Task: estimate the CCSD(T)//ωB97X-D3(BJ) result for gaseous RuCpH(CO) (name: carbonyl(cyclopentadienyl)hydridoruthenium) (remark: not checked against measurements).
Answer: vertical ionization energy 7.72 eV, adiabatic ionization energy 7.33 eV, vertical electron affinity 1.16 eV and anion vertical detachment energy 1.82 eV

Task: estimate the LAK on r²SCAN geometries result for an O atom (bonded to 4 In at 2.07 to 2.60 Å) in am-In2O3 (defect-free quenched configuration #5) (remark: such values missed their lab check; a learned potential made the glass).
Answer: quadrupole coupling C_Q of ¹⁷O -2.26 MHz

Q: What does DFT (r2SCAN) give for an interstitial H atom close to the interface of HfO2/SiO2 with Si0.75Ge0.25(001) pseudomorphically strained to Si (1.4 Å into the amorphous SiO2 from interface 1, the upper (001) face of Si0.75Ge0.25 against SiO2, bonded to 2 Si at charge +1, bonded to 1 Si at charge -1, Fermi level at the VBM of Si0.75Ge0.25, against H2 molecules) (remark: one site in one model; its depth differs with its charge; not checked against measurements)?
A: The formation energy (charge +1) is 0.94 eV.

Q: What does r²SCAN+rVV10 give for the etch step (*Si)3SiBr + MeOH(g) → (*Si)3Si(OCH3) + HBr(g) (MeOH replacing Br) on Br-terminated Si(111) (one Br per surface Si atom) (periodic slab with a lateral area of 1.15 nm²)?
A: The change in the cell's outward dipole (at the transition state, from the surface before the step) is 0.20 e Å, the Hirshfeld charge of the reacting Si atom (at the transition state) is 0.15 e, the Hirshfeld charge of the reacting Br atom (at the transition state) is -0.16 e, the Hirshfeld charge of the reacting O atom (at the transition state) is -0.11 e, the Hirshfeld charge of the reacting H atom (at the transition state) is 0.08 e and the change in the cell's outward dipole (after the step, with any gaseous product gone, from the surface before the step) is 0.12 e Å.

Task: estimate the HSE06 on r²SCAN geometries result for an In atom (bonded to 6 O; 3.85 Å from the defect) at an O vacancy holding one H (charge -1; as H on metal; the missing O was bonded to 3 In and 1 Ga; nearest metals In at 1.9 Å, In at 2.0 Å, Ga at 2.1 Å, In at 2.7 Å and Ga at 3.7 Å) in a-In-Ga-O (cation ratio In:Ga = 3:1) (remark: such values missed their lab check, which had only other elements; a learned potential made the glass; it may ionize in a larger cell; metals trap two of the electrons, and in HSE06 such forms are almost never as stable as charge +1; the sign means little, as η is near 1).
Answer: quadrupole coupling C_Q of ¹¹⁵In 119 MHz

Q: What does PBEsol ΔSCF on r²SCAN geometries give for the lithium-scandium pair (LiMg–ScMg) in MgO (magnesium oxide) (charge 0, atom: O with 1 Sc at 2.06 Å, 4 Mg at 2.07 to 2.12 Å and 1 Li at 2.24 Å, 2.1 Å from the defect) (remark: such values missed their lab check)?
A: The core-level O 1s binding-energy shift (relative to the perfect crystal) is -0.02 eV.

Q: What does binary-encounter-Bethe (BEB) theory on G0W0 levels//ωB97X-D3(BJ) give for gaseous GaMe3(PH3) (name: trimethyl(phosphine)gallium) (remark: not checked against measurements)?
A: The total electron-impact ionization cross section at 70 eV is 18.6 Å², the total electron-impact ionization cross section at 100 eV is 17.8 Å², the total electron-impact ionization cross section at 200 eV is 14.0 Å², the total electron-impact ionization cross section at 500 eV is 8.26 Å² and the total electron-impact ionization cross section at 1000 eV is 5.07 Å².

Q: What does RPBE//r²SCAN+rVV10 give for the etch reaction SrF2(s) + 2 C2H6(g) → Sr(C2H5)2(g) + 2 HF(g) of bulk SrF2 in Fm-3m (remark: only r2SCAN+rVV10 has a lab check's verdict)?
A: The overall reaction energy per atom removed is 9.05 eV.